First-principles data

cubic indium arsenide [#216], (100) cleavage / r2SCAN (remark: this method missed its lab check; the clean faces are a reconstruction, which may need heat to form; may depend on the slab's thickness; leaves out plastic flow and lattice trapping) / Griffith mode-I fracture toughness (lowest over the crack front's directions) 0.333 MPa m^0.5 / Griffith mode-I fracture toughness (highest over the crack front's directions) 0.342 MPa m^0.5
polar orthorhombic (Pca21) ZrO2 with Ba on 6.25% of the cation sites and W on 6.25% of the cation sites, stress-free, one quasi-random Zr28Ba2W2O64 cell / HSE06 on r²SCAN+rVV10 geometries (remark: not checked against measurements) / computed band gap (counting any defect levels) 3.99 eV
α-cristobalite SiO2(101) surface with 4.9 single silanol groups per nm², band of the Si-O stretch of O bonded to Ga and Si (one mode per cell) at the reacting site after the step O-SiMe3* + GaMe3 → O-GaMe2* + SiMe4 (earlier: SiMe3(NMe2) binds at O-H and loses NMe2 as HNMe2), 1.6 nm² cell / r²SCAN+rVV10 (remark: not checked against measurements; the product may have lower forms) / infrared intensity (per cell, field normal to the surface) 190 km/mol
reaction Al(C2H5)(EtCp)* → Al(C2H5)* + (EtCp)* on Al-terminated Ni2Al3(10-11) / rev-vdW-DF2 (remark: this method missed its lab check; an adsorbate's ring lies on the surface, and has nearly left its metal; the saddle has no imaginary mode on a rigid slab; the barrier may be too low, as DFT didn't follow the whole path) / activation barrier from the adsorbed reactant 0.01 eV